HSE06 predicts that CuAuBa₂As₂ in P6̄m2 has an average DOS within approximately ±0.4 eV of the Fermi level of 0.057 states/eV per atom. r2SCAN+rVV10 gives Co incorporated on the Cu sublattice (Co_Cu) in CuAu in P3̄m1 (1 in 18) an average DOS within approximately ±0.4 eV of the Fermi level of 0.314 states/eV per atom, a near-E_F spin polarization of -4.01 % and a maximum site-projected spin moment of 1.950 Bohr magnetons. r²SCAN predicts that NiIrO₄ in P2/c (remark: doubtful) has an average DOS within approximately ±0.4 eV of the Fermi level of 0.427 states/eV per atom, a near-E_F spin polarization of -6.47 % and a maximum site-projected spin moment of 1.130 Bohr magnetons. SCAN predicts that cubic cobalt diselenide has an average DOS within approximately ±0.4 eV of the Fermi level of 0.745 states/eV per atom. GGA-PBEsol gives Ge incorporated on the Al sublattice (Ge_Al) (next to 6 Al and 6 Rh) in Al₅Rh₂ in P6₃/mmc (1 in 20) an average DOS within approximately ±0.4 eV of the Fermi level of 0.232 states/eV per atom. r²SCAN gives Fe incorporated on the Ru sublattice (Fe_Ru) in SnRuVTi in F4̄3m (1 in 8) an average DOS within approximately ±0.4 eV of the Fermi level of 0.201 states/eV per atom, a near-E_F spin polarization of -74.72 %, a net magnetic moment of the simulation cell (spin only) of 23.94 Bohr magnetons and a maximum site-projected spin moment of 2.421 Bohr magnetons. r²SCAN gives Zr incorporated on the Y sublattice (Zr_Y) in Rh₄Y₂MgP₃ in C222 (1 in 6) an average DOS within approximately ±0.4 eV of the Fermi level of 0.429 states/eV per atom. r²SCAN gives LaZnSi in P63/mmc an average DOS within approximately ±0.4 eV of the Fermi level of 0.566 states/eV per atom.